[transition-state theory on rev-vdW-DF2//r2SCAN+rVV10] a-SiO2 slab with 4.1 surface OH per nm², reaction O-H* + Ru(tmm)(CO)3 → O-Ru(CO)3(tmm·H)* (Ru(tmm)(CO)3 = tricarbonyl(trimethylenemethane)ruthenium) at a full inhibitor layer of (dimethylamino)trimethylsilane (bound by SiMe3(NMe2) + H* → SiC3H9* + C2H7N; 2.8 per nm²), 1.45 nm² periodic slab, gas held at 10 Pa (remark: not checked against measurements; an unconfirmed saddle; one patch of a glass that a learned potential made; the product can fall back, so it assumes a further step that takes 1 s; the slab has a lower form; with estimated vibrations): common logarithm of the net per-site reaction rate in s⁻¹ at 150 °C, competition from other reactions ignored = -37.6, common logarithm of the net per-site reaction rate in s⁻¹ at 250 °C, competition from other reactions ignored = -33.2, common logarithm of the net per-site reaction rate in s⁻¹ at 350 °C, competition from other reactions ignored = -30.2
[transition-state theory on ωB97M-V//r2SCAN+rVV10] a-Ta2O5 slab with 4.7 surface OH per nm², reaction O-H* + HfCpCl3 → O-HfCl3* + CpH (HfCpCl3 = trichloro(cyclopentadienyl)hafnium), 1.27 nm² periodic slab, gas held at 10 Pa (remark: r2SCAN+rVV10 missed its lab check on sticking probabilities; includes a surface proton's move; one patch of a glass that a learned potential made; other bonds change too; the slab has a lower form; with estimated vibrations): common logarithm of the net per-site reaction rate in s⁻¹ at 150 °C, competition from other reactions ignored = -4.8, common logarithm of the net per-site reaction rate in s⁻¹ at 250 °C, competition from other reactions ignored = -1.5, common logarithm of the net per-site reaction rate in s⁻¹ at 350 °C, competition from other reactions ignored = 0.7, common logarithm of the net per-site reaction rate in s⁻¹ at 450 °C, competition from other reactions ignored = 1.1